Simulation summary

With PBEsol, we obtain for Sc5YN6 (space group P2/m) a K0 of 203 GPa. Calculations on Y2InSn (space group Amm2) with PET-OMAD-S (machine-learned potential) yield a K0 of 63 GPa. Calculations on the Hf-V-Mo-Ga compound Hf4VMo3Ga4 (space group No. 121) with PET-OMat-S (machine-learned potential) yield a K0 of 152 GPa. Calculations on B1 N2 Na2 Rb1 (space group No. 139) with PBEsol yield a K0 of 45 GPa. Calculations on HfZrSnN (hafnium zirconium tin nitride) (space group No. 187) with MACE-MPA-0 (machine-learned potential) yield a K0 of 162 GPa. With LDA, we obtain for ZrSn2S6 (zirconium tin sulfide) (space group No. 148) a K0 of 39 GPa. Calculations on the Pt-Cu-Ni compound Pt2Cu5Ni (space group No. 139) with MACE-MPA-0 (machine-learned potential) yield a K0 of 159 GPa. With PBEsol, we obtain for the Sr-Cu compound SrCu3 (space group No. 166) a K0 of 62 GPa.